Computed values

We ran HSE on Ni_La in hexagonal La₂O₃ (remark: less sure for a partly filled d or f shell; r2SCAN misplaces the host's 4f levels; the host's gap may be too narrow; this method missed its lab check) and found that its (-2/-3) level relative to the valence band maximum is 4.52 eV and its (-2/-3) level's depth below the conduction band minimum is 0.75 eV. We ran r²SCAN with HSE06 band edges on interstitial Ti in BN (F-43m) (remark: a lower state may be missing; less sure for a partly filled d or f shell; an unsure finite-size correction; a charge may not be stable; the host's gap may be too narrow) and found that its (+2/+1) level relative to the valence band maximum is 3.16 eV and its (+2/+1) level's depth below the conduction band minimum is 2.63 eV. When F_O in bixbyite Sc₂O₃ (charge-state-specific ground-state geometry) is calculated with DD-r²SCAN (remark: not checked against measurements), the (+1/0) level relative to the valence band maximum is 5.90 eV, the linear pressure coefficient of ε(+1/0) − E_VBM is 16 meV/GPa and the pressure coefficient of the depth of the (+1/0) charge transition level below the conduction band edge is -8 meV/GPa. When the N_O–N_O pair in InGaZnO₄ (P2/m, No. 10) (cation-ordered structure, lowest-energy configuration for each charge state) is calculated with DD-r²SCAN (remark: its two charges lie on unlike sites or axes; not checked against measurements), the (+1/-1) level relative to the valence band maximum is 2.64 eV, the linear pressure coefficient of ε(+1/-1) − E_VBM is -2 meV/GPa and the pressure coefficient of the depth of the (+1/-1) charge transition level below the conduction band edge is 25 meV/GPa. When Zr_Hf in zircon-type HfSiO₄ is calculated with G0W0 from r²SCAN + r²SCAN relaxation energies (remark: less sure for a partly filled d or f shell; may be too deep; the host's gap may be too narrow; not converged with the cell's size; not checked against measurements), the (0/-1) level relative to the valence band maximum is 7.17 eV. When interstitial O inside the layer in free-standing monolayer BiOCl is calculated with r²SCAN+rVV10 (remark: the same atoms are lower as another defect; such values missed their lab check), the (+2/0) level relative to the valence band maximum is 0.19 eV, the (+2/0) level's depth below the conduction band minimum is 3.01 eV and the ε(+2/0) − E_vac is -7.53 eV. When Sn on Te's site in free-standing monolayer 2H-MoTe2 is calculated with r²SCAN+rVV10 (remark: such values missed their lab check), the (-1/-2) level relative to the valence band maximum is 1.47 eV, the (-1/-2) level's depth below the conduction band minimum is -0.30 eV and the ε(-1/-2) − E_vac is -3.60 eV. When Os_Si in β-Si₃N₄ (spin-polarized, total moment 2 μB at charge state +2 and 1 μB at charge state +1) is calculated with DD-r²SCAN (remark: the spin is unsure), the (+2/+1) level relative to the valence band maximum is 0.64 eV and the (+2/+1) level's depth below the conduction band minimum is 6.31 eV. In the lab, ZnSe (F-43m) shows a defect level above the valence band of 600 meV (for P, deep acceptor level) and a defect level above the valence band of 85 meV (for P, acceptor). We ran HSE on P on Se's site in zinc-blende ZnSe (F-43m) (remark: the host's gap may be too narrow; not checked against measurements) and found that its (0/-1) level relative to the valence band maximum is 0.42 eV and its (0/-1) level's depth below the conduction band minimum is 2.00 eV. We ran HSE on Hᵢ in AlSb (remark: spin-orbit coupling matters here, and is left out) and found that its (+1/-1) level relative to the valence band maximum is 0.65 eV and its (+1/-1) level's depth below the conduction band minimum is 1.11 eV. When Ti_Al in Al₇BN₈ (Cm, No. 8) (atomically ordered alloy, substitution at the 4b Wyckoff site, 4 neighbouring N atoms, average site–N distance 1.90 Å) is calculated with HSE (remark: less sure for a partly filled d or f shell; the carriers may be the host's own; a charge may not be stable; the host's gap may be too narrow; this method missed its lab check), the (-1/-2) level relative to the valence band maximum is 4.65 eV and the (-1/-2) level's depth below the conduction band minimum is 0.40 eV. When lanthanum interstitial in amorphous AlN (mean of per-cell minimum-energy sites) is calculated with DD-PBE0 on r²SCAN geometries (remark: not checked against measurements; a learned potential made the glass), the (+3/+1) level relative to the valence band maximum is 1.99 eV.